Simulation summary

Within HSE06-D3//r²SCAN+rVV10, acetic acid adsorbed on bare diamond(100), with symmetric dimers (2×1) (coverage 0.99 per nm², reacted: split into C2H3O2 (on C) and H (on C), 1 O-H bond opened) (remark: the same calculation in r2SCAN+rVV10 missed its lab check; other products may be lower) is found to have an E_ads for reactive adsorption from the gas phase (negative if exothermic) of -4.64 eV. TaCl5 on pristine rutile-type TiO2(110) (coverage 0.87 per nm², reacted: split into TaCl4 (on O and Ti) and Cl (on Ti), 1 Ta-Cl bond opened) was studied in r²SCAN+rVV10 (remark: not checked against measurements; depends on the slab's thickness; other products may be lower), where its E_ads for reactive adsorption from the gas phase (negative if exothermic) equals -2.65 eV. Within RPBE-D3//r²SCAN+rVV10, acetic acid adsorbed on fluorinated rutile GeO2(110), with 5.6 terminal F and 5.6 bridging F per nm² (coverage 0.93 per nm², reacted: split into C2H4OF (with F from the surface, unbound) and O (on Ge), 1 C-O bond opened) (remark: not checked against measurements; depends on the slab's thickness; other products may be lower) is found to have an E_ads for reactive adsorption from the gas phase (negative if exothermic) of -0.57 eV. acetylacetone (enol) adsorbed on GaN(0001), with H on three in four of the top Ga atoms (coverage 0.95 per nm², reacted: C5H9O2 (with H from the surface, on Ga)) was studied in HSE06-D3//r²SCAN+rVV10 (remark: not checked against measurements; the slab has an unscreened polarization field; other products may be lower), where its E_ads for reactive adsorption from the gas phase (negative if exothermic) equals -2.17 eV. Within r²SCAN+rVV10, HBr adsorbed on the clean Ru(10-10) surface (coverage 1.09 per nm², reacted: split into Br (on Ru) and H (on Ru), 1 Br-H bond opened) (remark: this method missed its lab check; other products may be lower) is found to have an E_ads for reactive adsorption from the gas phase (negative if exothermic) of -2.88 eV. Within RPBE-D3//r²SCAN+rVV10, BCl3 adsorbate on hydroxylated α-phase Al2O3(0001) with surface densities of 5.1 nm⁻² terminal OH and 5.1 nm⁻² bridging OH (coverage 0.73 per nm², reacted: split into BCl2 (on O) and Cl (on Al), 1 B-Cl bond opened) (remark: not checked against measurements; other products may be lower) is found to have an E_ads for reactive adsorption from the gas phase (negative if exothermic) of -1.93 eV. bare m-ZrO2(-111) with adsorbed SF4 (coverage 0.75 per nm², reacted: split into SF3 (on O and Zr) and F (on Zr), 1 S-F bond opened) was studied in RPBE-D3//r²SCAN+rVV10 (remark: not checked against measurements; other products may be lower), where its E_ads for reactive adsorption from the gas phase (negative if exothermic) equals -2.26 eV. XeF2/hydroxylated β-Ga2O3(010) with terminal and bridging OH coverages of 5.8 and 5.8 nm⁻² respectively (coverage 0.73 per nm², reacted: split into Xe (unbound) and 2 × F (on Ga), 2 Xe-F bonds opened) was studied in ωB97M-V//r²SCAN+rVV10 (remark: not checked against measurements; other products may be lower), where its E_ads for reactive adsorption from the gas phase (negative if exothermic) equals -1.70 eV. Within RPBE-D3//r²SCAN+rVV10, Zr(NMe2)4 adsorbed on hydroxylated bixbyite In2O3(111), with 3.4 bridging OH per nm² (coverage 0.56 per nm², reacted: ZrC8H25N4 (with H from the surface, on In and O)) (remark: not checked against measurements; other products may be lower) is found to have an E_ads for reactive adsorption from the gas phase (negative if exothermic) of -2.32 eV. Within HSE06-D3//r²SCAN+rVV10, CF2 adsorbed on InP(100)-(2×2), ending in P dimers with one H each (coverage 0.72 per nm², reacted: its C on 2 P, inserted into a surface bond, and in the surface 1 P-P bond opened) (remark: not checked against measurements; other products may be lower) is found to have an E_ads for reactive adsorption from the gas phase (negative if exothermic) of -2.21 eV. Within rev-vdW-DF2, SiH2Cl2 adsorbed on the clean Re(0001) surface (coverage 0.95 per nm², reacted: split into SiH2Cl (on Re) and Cl (on Re), 1 Si-Cl bond opened) (remark: the same calculation in r2SCAN+rVV10 missed its lab check; other products may be lower) is found to have an E_ads for reactive adsorption from the gas phase (negative if exothermic) of -2.80 eV. Within rev-vdW-DF2, WF6 on pristine WC(0001) with an outermost W layer (coverage 1.14 per nm², reacted: split into WF4 (on W) and 2 × F (on W), 2 W-F bonds opened) (remark: the same calculation in r2SCAN+rVV10 missed its lab check; other products may be lower) is found to have an E_ads for reactive adsorption from the gas phase (negative if exothermic) of -2.97 eV. Within rev-vdW-DF2//r²SCAN+rVV10, atomic N adsorbed on hydroxylated MgO(111), with 13.1 bridging OH per nm² (coverage 1.09 per nm², reacted: NH (with H from the surface, on O)) (remark: not checked against measurements; other products may be lower) is found to have an E_ads for reactive adsorption from the gas phase (negative if exothermic) of -2.45 eV. NF3 adsorbed on the clean GaAs(110) surface (coverage 0.74 per nm², reacted: split into NF (on As and Ga) and 2 × F (on Ga), 2 F-N bonds opened) was studied in r²SCAN+rVV10 (remark: this method missed its lab check; other products may be lower), where its E_ads for reactive adsorption from the gas phase (negative if exothermic) equals -3.96 eV. atomic nitrogen adsorbed on the Ge(100)-(2×1) surface with one SH and one H per dimer, all SH groups on the same side of the dimer row (coverage 0.78 per nm², reacted: NH2 (with H2 from the surface, on Ge)) was studied in HSE06-D3//r²SCAN+rVV10 (remark: not checked against measurements; other products may be lower), where its E_ads for reactive adsorption from the gas phase (negative if exothermic) equals -4.43 eV. Within ωB97M-V//r²SCAN+rVV10, bare m-HfO2(001) with adsorbed NF3 (coverage 0.95 per nm², reacted: split into N (on O) and 3 × F (on Hf), 3 F-N bonds opened) (remark: not checked against measurements; the surface is metastable, as it has a lower form; other products may be lower) is found to have an E_ads for reactive adsorption from the gas phase (negative if exothermic) of -8.67 eV. AlMe2(OiPr) adsorbed on bare β-Si3N4(0001) (coverage 0.67 per nm², reacted: split into Al (on N), 2 × CH3 (on Si) and C3H7O (on Si), 2 Al-C and 1 Al-O bonds opened) was studied in rev-vdW-DF2//r²SCAN+rVV10 (remark: not checked against measurements; counts from the monomer, though the vapour can be largely dimers; the surface is metastable, as it has a lower form; other products may be lower), where its E_ads for reactive adsorption from the gas phase (negative if exothermic) equals -7.24 eV.